SiO₂/4H-SiC(112̄0) interface, Si atom (bonded to 3 C at 1.88 Å and 1 Si at 2.15 Å; bonded to the added Si; 6.8 Å into the 4H-SiC from the interface) at Si on C's site (charge 0; 6.8 Å into the 4H-SiC from the interface) in a stack by r²SCAN ΔSCF on HSE06 geometries (remark: atoms' shifts narrowly missed their lab check; one small model of the interface; the frozen core made Si's shifts 12% too large in test molecules) → defect-induced shift in the Si 2p binding energy of the same atom -0.74 eV
amorphous HfO2 on amorphous SiO2, Si atom (bonded to 4 O at 1.59 to 1.67 Å; 2.2 Å from the defect's centre; 1.0 Å into the amorphous SiO2 from the interface) at interstitial H (charge +1; 0.1 Å into the amorphous SiO2 from the interface) in a stack by PBEsol ΔSCF on HSE06 geometries (remark: atoms' shifts narrowly missed their lab check; one small model of the interface; the frozen core made Si's shifts 12% too large in test molecules) → Si 2p chemical shift from the average binding energy in the bulk-like region of the amorphous SiO₂ in the absence of the defect 0.54 eV, initial-state part of ΔEB(Si 2p) w.r.t. the mean EB of interior sites in amorphous SiO₂ with the defect absent 0.89 eV, Si 2p final-state shift, referenced to the mean peak position in the interior of the pristine amorphous SiO₂ -0.35 eV
SiO2 on Si(001) under 1.5% biaxial tension, Si atom (bonded to 3 Si at 2.37 to 2.48 Å; 2.1 Å from the defect's centre; 8.6 Å into the Si from the interface) at a Si vacancy (charge +1; spin moment 1 μB; 7.6 Å into the Si from the interface) in a stack by PBEsol ΔSCF on HSE06 geometries (remark: atoms' shifts narrowly missed their lab check; one small model of the interface; the mean of any spin-split line; the frozen core made Si's shifts 12% too large in test molecules) → defect-induced shift in the Si 2p binding energy of the same atom 0.41 eV